[DFT (r2SCAN)] CaLi [No. 221]: density = 1.216 g/cm³, mean distance to the nearest neighbour = 3.468 Å, lattice constant a = 4.005 Å, mean distance from the Ca site to its 8 nearest neighbours = 3.468 Å
[DFT-PBEsol] Mg4Cd2TeSe5 [No. 1], uniaxial strain ε = -2% along [001] (remark: without LO-TO splitting): highest zone-center phonon frequency = 293 cm⁻¹